Calculated properties

Hf2Zr4CN5 [Pmmm], O substituting for N (site 1 of 3), 1 in 20 by r²SCAN => cell length a 3.247 Å, b-axis length 4.583 Å, cell length c 9.748 Å, average distance from the dopant site to its 6 nearest neighbors 2.380 Å, relative variation of the volume per atom 0.112 %
bixbyite gadolinium oxide, Hf at the Gd position (site 1 of 2), 1 in 16 by GGA-PBEsol => total magnetization of the cell 104.1 Bohr magnetons, largest on-site spin moment 6.828 Bohr magnetons
K2Ag2GeS4 [Fddd, no. 70] by HSE => cell length a 6.408 Å, b-axis length 13.61 Å, cell length c 21.25 Å, density ρ 3.546 g cm⁻³, ⟨dNN⟩ 2.500 Å, shortest interatomic distance d_min 2.229 Å
Sr2CuO2ClBr [I4mm], (100) surface, 7.9 Å film by HSE => work function 5.46 eV
BeCd3O4 [Pmn21], In substituting for Cd (site 2 of 2), 1 in 12 by MS-B86bl => theoretical widest DOS gap near the Fermi level EF 0.542 eV, theoretical HOMO-LUMO energy gap ΔEHL 0.000 eV
ZnCo3Te4O12 [P-1] by HSE (remark: not the ground state) => density ρ 6.454 g cm⁻³, ⟨dNN⟩ 1.940 Å, cell length a 5.362 Å, b-axis length 6.015 Å, cell length c 7.536 Å, mean bond length at the Co site for 6-fold coordination 2.169 Å
K2AgCuF6 [I4/mmm, no. 139], neutral K vacancy, 30-atom cell, from the pure elements by GGA-PBEsol => formation enthalpy 4.58 eV
Sr4Au2O [I4/mmm, no. 139] by MACE-MPA-0 (machine-learned potential) => B0 35 GPa
RbLiTe [P4/nmm, no. 129], neutral O interstitial defect, 48-atom cell, from the pure elements by HSE => formation enthalpy -1.00 eV
Hf2NiC [Cmcm, no. 63], (001) facet, 8.4 Å film by vdW-DF3-opt2 => work function 3.97 eV
Cd8SSeTe6 [Cm], neutral Te vacancy (site 5 of 6), 32-atom cell by GGA-PBEsol => theoretical widest DOS gap near the Fermi level EF 0.601 eV, theoretical HOMO-LUMO energy gap ΔEHL 0.601 eV
HgTl2SnI4 [C2/m, no. 12], (010) facet, 7.0 Å film by r²SCAN => surface energy γ 0.19 J/m^2
TiSi [Cmcm], (010) surface, 18.6 Å film by r²SCAN => ⟨dNN⟩ 2.502 Å, slab thickness between the outermost nuclei 16.34 Å, shortest interatomic distance d_min 2.381 Å
lanthanum (La), (0001) slab, about 15 Å thick by r²SCAN => theoretical energy band gap 0.00 eV
CaRhGa3 [I4mm, no. 107] by HSE => DOS within ~0.2 eV of EF 0.425 states/eV per atom
In2Ga2N3As [R3m, no. 160], (11-20) facet, 8.9 Å film by rev-vdW-DF2 (remark: doubtful: it includes the strain energy of another functional's geometry) => surface energy γ 0.84 J/m^2
La4Pd2Ag5 [P-1, no. 2] by HSE03 => DOS within ~0.4 eV of EF 0.604 states/eV per atom
La2BiO2 [I4/mmm, no. 139], Hf at the Bi position, 20% Hf by optB86b-vdW => DOS within ~0.4 eV of EF 0.256 states/eV per atom
ScInGa2N4 [C2/m] by GGA-PBEsol => theoretical Eg (direct) 1.946 eV
W3MoSe7Te [Pm], neutral W vacancy (site 3 of 3), 24-atom cell, from the pure elements by SevenNet-l3i5 (machine-learned potential) (remark: doubtful: it includes the strain energy of another functional's geometry) => formation enthalpy 3.16 eV
Ba2Cu3O4Br2 [Fmmm], Sb substituting for Cu (site 1 of 2), 1 in 9 by SOGGA => DOS within ~0.4 eV of EF 0.185 states/eV per atom, near-EF spin polarization 21.46 %, total magnetization of the cell 1.705 Bohr magnetons, largest on-site spin moment 0.472 Bohr magnetons
Mg5Ag2Zn [Pbam], neutral Zn vacancy, 32-atom cell by r2SCAN+rVV10 => DOS within ~0.4 eV of EF 0.289 states/eV per atom
Mg3Y3PtCuAl [P3], neutral Pt interstitial, 27-atom cell, from the pure elements by OFR2 (remark: doubtful: it includes the strain energy of another functional's geometry) => formation enthalpy -1.19 eV
Y2Rh3Au [R-3m, no. 166], Ni at the Au position, 1 in 4 by MACE-MPA-0 (machine-learned potential) => substitutional energy 0.15 eV